{"compound": "C-type Y2O3", "system": "copper atom occupying an yttrium lattice site, charge +2, spin 1, on the Y site with 6 O at a mean 2.28 Å, about C1 symmetry, nucleus: Cu with 4 O at 1.85 to 1.90 Å, part of the defect, 3.05 Å from the atom with the most spin", "method": "PBEsol on HSE06 geometries", "remark": "transition-metal guests' couplings missed their lab check; a lower, rearranged state exists", "isotropic ⁶³Cu HFCC [MHz]": -0.97, "axial hyperfine parameter b of copper-63 (A∥ = a_iso + 2b) [MHz]": 6.89}
{"compound": "alpha-Al2O3", "system": "gallium–copper complex (Ga_Al–Cu_i), charge +3, spin 1, about C1 symmetry, nucleus: Cu with 6 O at 1.90 to 1.92 Å and 1 Al at 2.28 Å, part of the defect and with the most spin", "method": "PBEsol on HSE06 geometries", "remark": "transition-metal guests' couplings missed their lab check; much of the isotropic part may be the PAW potential's error; the orbital term is left out, and may be large", "isotropic ⁶³Cu HFCC [MHz]": -173}